formula, functional, remark, largest Mo-O bond length inside the adsorbate [Å]
adsorbed MoO2(NH3)Cl on β-phase Mo2N(001) with a mixed Mo–N termination, rev-vdW-DF2, "some starts fell apart, so it may be short-lived", 1.86